First-principles data

HF-mediated Si–N bond breaking with H3O⁺ participation in the Si(NH2)3-NH2 cluster model of SiN_x in aqueous media, associative reaction path, 1 M etchant as a preformed complex, 3 added explicit waters by ωB97M-V/SMD//B3LYP-D4 (remark: this method missed its lab check) -> electronic energy of the adduct (third intermediate) referenced to the infinitely separated reactants -208.5 kJ/mol, E_rel of intermediate 4 (adduct, electronic energy, zero at isolated reactants) -203.8 kJ/mol, electronic energy of the fourth transition state relative to the separated reactants (Si-F forms) -175.2 kJ/mol, Eel(INT5, adduct) − Eel(separated reactants) -256.5 kJ/mol, electronic energy of the sixth intermediate relative to the separated reactants (adduct) -257.1 kJ/mol, electronic energy of TS5 (Si–N bond cleavage) relative to the separated reactants -216.2 kJ/mol
aqueous-phase deprotonation reaction [InF(H2O)5]²⁺ → [InF(OH)(H2O)4]⁺ + H⁺ by ωB97M-V/SMD//B3LYP-D4 with 12 explicit outer waters (remark: this method missed its lab check; the method's mean absolute error on like measurements is 1.6 log units) -> ionisation constant pKa at 25 °C 4.2, standard free energy of reaction (ΔG°_r, 25 °C) 24.1 kJ/mol
Pt(001)/P4mm-PbTiO3(001)/Pt(001) junction in short circuit, 17 cation planes thick, ending in PbO, fcc Pt strained to fit the film, single domain, with Ba in place of all the outermost cations at its top interface, polarized away from the top interface, at the interface that the polarization points toward by r2SCAN+rVV10 (remark: not checked against measurements; an interface reacted) -> areal density of contacts between lead in the film and platinum in the electrode 6.6 per nm², min. contact length (film Pb to electrode Pt) 2.66 angstrom, ⟨d⟩ of Pb(film)–Pt(electrode) contacts 2.66 angstrom
clean Si-Co-Si trilayer-terminated CoSi2(111), surface Si atom (bonded to 3 Co and 2 Si, and to C and W of the adsorbate; 0.1 Å below the adsorbate-free surface's top heavy atom) beside intact adsorbed W(CO)6, adsorption density 0.91 nm⁻² by r2SCAN ΔSCF on r2SCAN+rVV10 geometries (remark: its lab check passed, but had no case like this; partly dissociated, with a bond stretched by over 18%; at best metastable, as a reacted form is lower) -> Si 2p3/2 core-level binding energy relative to EF (calibrated against one experimental peak) 99.33 eV, binding energy offset of the silicon 2p3/2 photoemission peak from the substrate's own peak -0.06 eV, Si 2p3/2 CLS in the initial-state approximation, relative to the substrate peak -0.01 eV, core-hole screening contribution to the Si 2p3/2 BE shift relative to the substrate signal -0.05 eV
a-InGaO (In:Ga = 1:2), Ga atom (bonded to 4 O at 1.82 to 1.90 Å) (the lower in coupling of 2 such), quenched sample no. 2, free of defects by LAK on r2SCAN geometries (remark: such values missed their lab check; a learned potential made the glass) -> ⁷¹Ga NMR quadrupolar coupling parameter C_Q -16.4 MHz
Mn substituting for Sc at the Σ5 (210)[001] symmetric tilt grain boundary in L12 Al3Sc, 0.89 solute atoms per nm² by DFT-r2SCAN -> minimum Mn-Al distance 2.66 angstrom, GB expansion along the plane normal, referenced to the clean GB 0.00 angstrom, local magnetic moment on the Mn solute 3.38 μB
Si–O bond-breaking reaction SiF3-OGe(OH)3 + F⁻ in water (SiGe oxide cluster model), associative pathway, 3 additional explicit waters, etchant concentration 1 mol/L by PBE0-D3(BJ)/SMD//B3LYP-D4 (remark: this method missed its lab check) -> ΔG(isolated reactants → Si–O cleavage TS4) at 25 °C -3.9 kJ/mol, relative Gibbs energy of the post-reaction complex (25 °C, separated reactants as zero) -27.9 kJ/mol
gaseous W(iPr)F5, name: pentafluoro(isopropyl)tungsten by ωB97X-D3(BJ) -> ZPE correction 2.899 eV
Zr-doped wurtzite AlN with Zr on 18.8% of cation sites and charge-compensating vacancies on 6.25% of cation sites, zero pressure, one Al36Zr9N48 SQS by r2SCAN+rVV10 (remark: the same calculation in HSE06 missed its lab check) -> calculated band-gap energy (counting any defect levels) 2.7 eV
H_i defect in amorphous In-Ga-Zn oxide, cation ratio In:Ga:Zn = 1:4:1, charge -1, H bonded to an O whose neighbours are Ga at 2.00 Å, Zn at 2.00 Å, Zn at 2.12 Å, next O at 1.8 Å from the H by DFT-r2SCAN (remark: a learned potential made the glass; this method's wavenumbers just missed their lab check) -> O-H stretching frequency in the harmonic approximation 3396 1/cm, O–H distance 0.981 angstrom, Bader charge of H 0.61 e
O vacancy with added S near the amorphous Al2O3/amorphous In3GaZn2O8 interface, depth in a-Al2O3 = 0.4 Å, relative to interface 1 by HISS (remark: one site in one model; not checked against measurements) -> binding energy of S relative to a free S atom (positive if bound), charge state +1 before and after binding 3.62 eV, binding energy of S relative to a free S atom (positive if bound), charge state 0 before and after binding 5.20 eV
wet-etch step in which aqueous HCl breaks the In-N bond of [In(OH)3-NH2]⁻ (model cluster for InN at high pH), 3 additional explicit water molecules, 1 M preassociated etchant, incoming ligand binds to the metal first by ωB97M-V/SMD//B3LYP-D4 (remark: this method missed its lab check; the metal has fewer neighbors than in many solids, so may react far more easily than its film; the metal may hold too few waters; ωB97M-V's barriers on metals are below measured ones) -> Gibbs free energy barrier at 25 °C (largest rise from the reactants or any preceding minimum) 37.9 kJ/mol, log10 of the per-bond transition state theory rate in s⁻¹ at 25 °C with 1 M preformed etchant complex 6.2
amorphous SiO2 film surface with an areal OH density of 4.1/nm², MoO2Cl2 adsorbed on a full inhibitor layer of butyl(dimethylamino)dimethylsilane (bound by SiMe2(nBu)(NMe2) + H* → SiC6H15* + C2H7N; 2.1 per nm²), less one molecule per cell,, 1.45 nm² supercell, gas pressure 10 Pa by transition-state theory on rev-vdW-DF2//r2SCAN+rVV10 (remark: not checked against measurements; one patch of a glass that a learned potential made; the slab has a lower form; with estimated vibrations) -> log10 of the equilibrium fractional coverage by the intact molecule at 400 °C, ignoring reactions -9.4
gaseous Co(MeCp)H, name: hydrido(methylcyclopentadienyl)cobalt by ωB97M-V//ωB97X-D3(BJ) (remark: not checked against measurements; spin-contaminated) -> vertical IE 8.16 eV
gas-phase reaction AlH2(NHMe) → AlH2 + NHMe by ωB97M-V//PBE0-D3(BJ) in PySCF (remark: not checked against measurements) -> bond dissociation enthalpy at 298 K 430.9 kJ/mol
gas-phase dissociative ionization e⁻ + 1-C4H8 → C2H5 + C2H3⁺ + 2 e⁻, parent molecule: 1-butene by r2SCAN-D4//ωB97X-D3(BJ) -> thermochemical threshold Eth(0 K) 12.60 eV